| crystal | symmetry | system | method | calculated energy band gap [eV] |
|---|---|---|---|---|
| NbRuIr2 | #123 | - | SCAN | 0.00 |
| Pd3In2Sn3 | #166 | under 10 GPa | HSE | 0.00 |
| Na2TaVS4 | #187 | - | r2SCANh | 0.60 |
| Pb4GeS2Se3 | #166 | - | HSE | 0.68 |
| Ba2AuAg3Ge4 | #115 | under 3 GPa | rev-vdW-DF2 | 0.00 |
| C6H6N2OS2 | #4 | under 1 GPa | HSE06+D3(BJ) | 2.67 |
| C10H14N4O3 | #2 | under 2 GPa | HSE12s | 3.17 |
| BiCrCl6 | #5 | same cell size and shape as BiCrBr6 | HSE | 3.36 |